[r2SCAN] SrPdPtGe2 in I-4m2: states at Fermi level with spin-orbit coupling = 0.52 per eV per atom
[r2SCAN] YSn in Cmcm: states at Fermi level with spin-orbit coupling = 0.49 per eV per atom
[r2SCAN] La3Au8Ga3 in C2/m: states at Fermi level with spin-orbit coupling = 0.45 per eV per atom
[r2SCAN] Pd7Te in Fm-3m: states at Fermi level with spin-orbit coupling = 1.19 per eV per atom
[r2SCAN] V2RhPt8 in C2/m: states at Fermi level with spin-orbit coupling = 0.93 per eV per atom, cohesive energy with spin-orbit coupling = 5.42 eV/atom
[r2SCAN] MnFeCo₂Ir₂Ga₂ in P4̄m2: states at Fermi level with spin-orbit coupling = 0.30 per eV per atom
[r2SCAN] PdCu₉Au₂ in P4/mmm: states at Fermi level with spin-orbit coupling = 0.22 per eV per atom
[r2SCAN] La4NiPt2 in C2/m: states at Fermi level with spin-orbit coupling = 0.70 per eV per atom, cohesive energy with spin-orbit coupling = 5.09 eV/atom